Computed values

Within r2SCAN+rVV10, Sr8ZnBi5 (I-4) is found to have a magnitude of the Zn spin magnetic moment with spin-orbit coupling of 0.24 μ_B and a total spin magnetization with SOC of 1.02 μB per formula unit.
Within DFT-r2SCAN, Ti3TaMo8 (Immm) is found to have a titanium 3d occupation number per atom of 2.8, a Ti 3d-band center vs. E_F (occupied states) of -1.55 eV, a tantalum 5d occupation number per atom of 3.9, a Ta 5d-band center vs. E_F (occupied states) of -2.23 eV, a molybdenum 4d occupation number per atom of 5.3 and a Mo 4d-band center vs. E_F (occupied states) of -2.16 eV.
MnIn2TiO6 (R3) was studied in r2SCAN+U, where its theoretical min. direct gap equals 2.00 eV.
Within DFT-r2SCAN, Ti4Nb4Mo (I4/mmm) (remark: elastically unstable) is found to have a ρ of 7.03 g/cm^3.
Within DFT-r2SCAN, HfTiSi (P-62m) is found to have a spectral position of the reflectivity minimum of 440 nm and a reflectance at the dip of 40 %.
Within r2SCAN with spin–orbit coupling, AgCuRe2O8 (C2/m) is found to have a VB spin splitting of 0.00 meV, a spin-splitting coefficient α_VB of 0.00 eV Å, a spin splitting of the conduction band of 0.00 meV and a spin-splitting parameter α of the conduction band of 0.00 eV Å.
Within DFT-r2SCAN, LaLuO3 (R-3) is found to have a conduction-band density-of-states effective mass of 0.69 m0, a 300 K effective density of conduction-band states N_C of 1.5e+19 per cm³, an energy distance from the lowest conduction band to the next of 0.71 eV, a hole effective mass m_p* of 2.1 m0, a valence band DOS mass of 6.3 m0 and a valence band effective density of states N_v at room temperature of 3.9e+20 per cm³.
Within DFT-r2SCAN, RbEuF3 (R-3c) is found to have a net magnetic moment μ of 1.4 μB/atom.